| Crystal | Case | Theory | Remark | Mean nearest-neighbour distance of aluminum [Å] | Magnitude of the Al off-centring from the lattice site [Å] | Average first-nearest-neighbor (1NN) distance at the host site prior to substitution [Å] |
|---|---|---|---|---|---|---|
| cubic ZnS (F-43m) with Al at 3.12% of the Zn positions and a dopant density of 8.0 × 10²⁰ /cm³ | periodically repeated neutral impurity with -43m point symmetry, at the pure host's r2SCAN lattice constants | DFT-r2SCAN | not checked against measurements | 2.277 | 0.00 | 2.334 |